Calculated properties

Calculations on a 2D slab of S1 Se1 Zr1 with DFT (PBEsol) (remark: without LO-TO splitting) yield a highest phonon wavenumber at q = 0 (without LO–TO splitting) of 320 cm^-1.

Calculations on monoclinic Si11 Sn1 in Cm with GFN1-xTB (tight binding) yield a lowest ω_opt(Γ) (< 0 if imaginary) of 38.93 cm^-1.

Calculations on orthorhombic Ba1 Hf1 O6 Sr1 Zr1 in Pmmm (under uniaxial strain of -0.5% in the [001] direction) with DFT (PBEsol) yield a lattice constant a of 4.145 angstrom, a b-axis length of 5.872 angstrom, a cell parameter along the c axis of 5.833 angstrom, a density ρ of 6.910 g/cm^3, a mean nearest-neighbour (NN) spacing of 2.236 angstrom and a shortest center-to-vertex distance in the O coordination polyhedron of 2.063 angstrom.

Calculations on tetragonal aluminum tantalate in P-4m2 with DFT (PBE) (remark: doubtful: it includes the strain energy of another functional's geometry) yield a formation energy per atom of -2.67 eV per atom.